{"formula": "amorphous indium-gallium oxide (1:5 In:Ga)", "case": "Ga atom (bonded to 5 O; 2.97 Å from the defect) at interstitial H (charge +1; as a hydroxyl; nearest metals Ga at 2.3 Å, Ga at 2.5 Å, Ga at 2.6 Å, Ga at 3.0 Å and Ga at 3.2 Å)", "xc": "DFT-r2SCAN", "remark": "such values missed their lab check; a learned potential made the glass", "quadrupole coupling C_Q of ⁷¹Ga [MHz]": -5.8, "field-gradient asymmetry η": 0.57}
{"formula": "glassy Ga₂O₃", "case": "Ga atom (bonded to 4 O; 3.94 Å from the defect) at interstitial H (charge +1; as a hydroxyl; nearest metals Ga at 2.4 Å, Ga at 2.5 Å, Ga at 2.7 Å, Ga at 3.0 Å and Ga at 3.5 Å)", "xc": "LAK on r2SCAN geometries", "remark": "such values missed their lab check; a learned potential made the glass; includes a lasting rearrangement of the glass", "quadrupole coupling C_Q of ⁷¹Ga [MHz]": 27.8}
{"formula": "amorphous indium-gallium oxide (1:2 In:Ga)", "case": "Ga atom (bonded to 5 O; 3.83 Å from the defect) at an O vacancy (charge 0; the missing O was bonded to 1 In and 3 Ga; nearest metals Ga at 1.6 Å, Ga at 1.7 Å, Ga at 2.3 Å, In at 2.7 Å and Ga at 3.2 Å)", "xc": "LAK on r2SCAN geometries", "remark": "such values missed their lab check; a learned potential made the glass", "quadrupole coupling C_Q of ⁷¹Ga [MHz]": -19.9}
{"formula": "amorphous Ga-Zn oxide (Ga:Zn = 2:1)", "case": "Ga atom (bonded to 5 O; 3.56 Å from the defect) at an O vacancy holding one H (charge -1; as H on metal; the missing O was bonded to 2 Ga and 1 Zn; nearest metals Ga at 1.4 Å, Zn at 1.8 Å, Ga at 2.2 Å, Ga at 3.1 Å and Ga at 3.2 Å)", "xc": "HSE06 on r2SCAN geometries", "remark": "such values missed their lab check; a learned potential made the glass; metals trap two of the electrons", "quadrupole coupling C_Q of ⁷¹Ga [MHz]": 15.0}
{"formula": "amorphous Ga-Zn oxide (Ga:Zn = 1:1)", "case": "Ga atom (bonded to 4 O; 3.86 Å from the defect) at an O vacancy holding one H (charge +1; as H on metal; the missing O was bonded to 2 Ga and 2 Zn; nearest metals Ga at 1.8 Å, Ga at 2.1 Å, Zn at 2.4 Å, Zn at 2.4 Å and Zn at 3.5 Å)", "xc": "DFT-r2SCAN", "remark": "such values missed their lab check; a learned potential made the glass", "quadrupole coupling C_Q of ⁷¹Ga [MHz]": -23.8, "field-gradient asymmetry η": 0.49}
{"formula": "amorphous indium-gallium oxide (1:1 In:Ga)", "case": "Ga atom (bonded to 5 O; to 4 O without the defect; 3.98 Å from the defect) at an O vacancy (charge +2; the missing O was bonded to 1 In and 2 Ga; nearest metals In at 2.2 Å, Ga at 2.4 Å, Ga at 2.8 Å, In at 2.9 Å and In at 3.4 Å)", "xc": "LAK on r2SCAN geometries", "remark": "such values missed their lab check; a learned potential made the glass; includes a lasting rearrangement of the glass", "quadrupole coupling C_Q of ⁷¹Ga [MHz]": -19.4}
{"formula": "amorphous In-Ga-Zn oxide (In:Ga:Zn = 1:2:1)", "case": "Ga atom (bonded to 4 O; 3.21 Å from the defect) at an O vacancy holding one H (charge -1; as H on metal; the missing O was bonded to 1 In, 1 Ga and 1 Zn; nearest metals Ga at 1.6 Å, Zn at 1.7 Å, In at 2.5 Å, Zn at 3.2 Å and Ga at 3.2 Å)", "xc": "HSE06 on r2SCAN geometries", "remark": "such values missed their lab check; a learned potential made the glass; metals trap two of the electrons, and in HSE06 such forms are almost never as stable as charge +1", "quadrupole coupling C_Q of ⁷¹Ga [MHz]": 9.2}
{"formula": "amorphous indium-gallium oxide (3:1 In:Ga)", "case": "Ga atom (bonded to 4 O; 3.43 Å from the defect) at an O vacancy (charge +2; the missing O was bonded to 2 In and 2 Ga; nearest metals Ga at 2.3 Å, In at 2.3 Å, Ga at 2.4 Å, In at 2.6 Å and Ga at 3.4 Å)", "xc": "DFT-r2SCAN", "remark": "such values missed their lab check; a learned potential made the glass; includes a lasting rearrangement of the glass", "quadrupole coupling C_Q of ⁷¹Ga [MHz]": 17.8, "field-gradient asymmetry η": 0.38}
{"formula": "amorphous In-Ga-Zn oxide (In:Ga:Zn = 1:4:1)", "case": "Ga atom (bonded to 4 O; 2.93 Å from the defect) at interstitial H (charge -1; as H on metal; nearest metals Zn at 1.7 Å, In at 1.8 Å, Ga at 2.8 Å, Ga at 2.9 Å and Ga at 3.4 Å)", "xc": "LAK on r2SCAN geometries", "remark": "such values missed their lab check; a learned potential made the glass; usually not the lowest form at this charge; the sign means little, as η is near 1", "quadrupole coupling C_Q of ⁷¹Ga [MHz]": 17.4}
{"formula": "amorphous phase of In-Ga-Zn-O with 1:1:2 cation stoichiometry", "case": "Ga atom (bonded to 4 O; to 5 O without the defect; 2.49 Å from the defect) at an O vacancy holding two H (charge 0; as two H on metals; the missing O was bonded to 1 In, 1 Ga and 2 Zn; nearest metals In at 2.1 Å, Zn at 2.1 Å, Zn at 2.1 Å, Ga at 2.5 Å and Zn at 3.4 Å)", "xc": "HSE06 on r2SCAN geometries", "remark": "such values missed their lab check; a learned potential made the glass", "quadrupole coupling C_Q of ⁷¹Ga [MHz]": -19.5}
{"formula": "amorphous InGaZnO4", "case": "Ga atom (bonded to 5 O; 3.56 Å from the defect) at an O vacancy holding one H (charge -1; as H on metal; the missing O was bonded to 2 In and 1 Zn; nearest metals In at 1.8 Å, In at 1.9 Å, Zn at 2.2 Å, Ga at 2.8 Å and Ga at 3.0 Å)", "xc": "LAK on r2SCAN geometries", "remark": "such values missed their lab check; a learned potential made the glass; the structure isn't a minimum in HSE06; it may ionize in a larger cell; metals trap two of the electrons, and in HSE06 such forms are almost never as stable as charge +1", "quadrupole coupling C_Q of ⁷¹Ga [MHz]": 13.9}
{"formula": "amorphous indium-gallium oxide (2:1 In:Ga)", "case": "Ga atom (bonded to 5 O at 1.86 to 2.06 Å), pristine structure from quench run 3", "xc": "LAK on r2SCAN geometries", "remark": "such values missed their lab check; a learned potential made the glass", "quadrupole coupling C_Q of ⁷¹Ga [MHz]": 25.9}
{"formula": "amorphous gallium-zinc oxide (5:1 Ga:Zn)", "case": "Ga atom (bonded to 5 O; to 4 O without the defect; 3.47 Å from the defect) at an O vacancy holding one H (charge -1; as H on metal; the missing O was bonded to 3 Ga; nearest metals Ga at 1.8 Å, Ga at 1.8 Å, Ga at 1.9 Å, Zn at 3.6 Å and Ga at 3.6 Å)", "xc": "HSE06 on r2SCAN geometries", "remark": "such values missed their lab check; a learned potential made the glass; metals trap two of the electrons", "quadrupole coupling C_Q of ⁷¹Ga [MHz]": -9.2}
{"formula": "amorphous phase of In-Ga-Zn-O with 2:1:1 cation stoichiometry", "case": "Ga atom (bonded to 4 O; 3.53 Å from the defect) at an O vacancy with one H 2.1 Å away (charge -1; as H on metal; the missing O was bonded to 2 Ga and 1 Zn; the metals nearest to the vacant site are Ga at 1.6 Å, Zn at 1.9 Å, Ga at 1.9 Å, Ga at 2.7 Å and Zn at 3.4 Å)", "xc": "DFT-r2SCAN", "remark": "such values missed their lab check; a learned potential made the glass; it may ionize in a larger cell; metals trap two of the electrons, and in HSE06 such forms are almost never as stable as charge +1; the sign means little, as η is near 1", "quadrupole coupling C_Q of ⁷¹Ga [MHz]": -4.7, "field-gradient asymmetry η": 0.95}
{"formula": "amorphous gallium-zinc oxide (1:5 Ga:Zn)", "case": "Ga atom (neighbours O at 1.84, 1.86 and 1.87 Å; H at 1.62 Å; nearest metal Zn at 3.04 Å; 1.62 Å from the defect) at an O vacancy holding one H (charge -1; as H on metal; the missing O was bonded to 2 Ga and 1 Zn; nearest metals Ga at 1.6 Å, Zn at 2.0 Å, Ga at 2.9 Å, Zn at 3.0 Å and Zn at 3.3 Å)", "xc": "DFT-r2SCAN", "remark": "such values missed their lab check; a learned potential made the glass; metals trap two of the electrons, and in HSE06 such forms are almost never as stable as charge +1; the sign means little, as η is near 1", "quadrupole coupling C_Q of ⁷¹Ga [MHz]": -9.2, "field-gradient asymmetry η": 0.89}
{"formula": "amorphous In-Ga-Zn oxide (In:Ga:Zn = 3:2:1)", "case": "Ga atom (bonded to 4 O at 1.83 to 1.92 Å), defect-free, quenched sample 5", "xc": "r2SCAN with semicore states", "remark": "such values missed their lab check; a learned potential made the glass", "quadrupole coupling C_Q of ⁷¹Ga [MHz]": 18.2}